DFT results

According to DFT (r2SCAN), I1 O4 P1 Pb2 (P21/c) has an electron Fröhlich coupling constant of 3.35, an electron polaron binding energy Ep of 99 meV, a polaronic electron mass of 1.2 m_e, a Frohlich coupling strength for holes of 6.58 and a mean polar LO phonon energy of 28 meV.
According to DFT (r2SCAN), As4 Ga4 S1 Zn1 (R3m) (temperature: 300 K) has a lattice thermal conductivity along the a axis of 22 W/(m K), a lattice contribution to the b-axis thermal conductivity of 22 W/(m K) and a lattice part of the thermal conductivity along c of 17 W/(m K).